{"formula": "HfZrSnSe5S", "case": "two-dimensional (2D) nanosheet", "xc": "PET-OMat-S (machine-learned potential)", "mixing energy relative to isostructural HfZrSnSe6 and HfZrSnS6 sheets [meV per atom]": -1.729}